Simulation summary

Compound  Space group  Theory  Energy of the dominant peak in the electron energy-loss spectrum from time-dependent DFT [eV]
CsOTe2Ti2  P4/mmm  time-dependent LDA  18.6